Compound & Space group & System & Method & Computed electronic band gap [eV] \\
\hline
CdMg$_{2}$ZnTe$_{4}$ & P$\bar{4}$2m & ε_[100] = +2%, uniaxial & PBEsol & 1.43 \\
Sc$_{2}$InHf$_{2}$N$_{5}$ & R$\bar{3}$m & pressurized to 12 GPa & PBE & 0.00 \\